6L MoS2 (AbA BcB AbA BcB CaC AbA) (sites lettered from the bottom, anions in capitals) was studied in HSE06 on r²SCAN+rVV10 geometries (remark: not checked against measurements), where its proportion of the conduction-band-edge state localised in layer 5 from the bottom equals 0.00 % and its proportion of the conduction-band-edge state localised in layer 6 from the bottom equals 0.00 %.